Calculated properties

We ran HSE on a germanium atom occupying an aluminum lattice site adjacent to a calcium atom occupying an aluminum lattice site (GeAl–CaAl) in alpha-alumina (charge +1, spin 1/2, about C1 symmetry, nucleus: Ca with 6 O at 2.06 to 2.37 Å, part of the defect, 4.08 Å from the atom with the most spin) (remark: the isotropic part lacks core polarization) and found that its principal ⁴³Ca hyperfine coupling smallest in magnitude is -8.69 MHz, its middle principal ⁴³Ca hyperfine interaction constant by absolute value is -8.70 MHz and its largest-magnitude principal value of the ⁴³Ca hyperfine tensor is -19.2 MHz.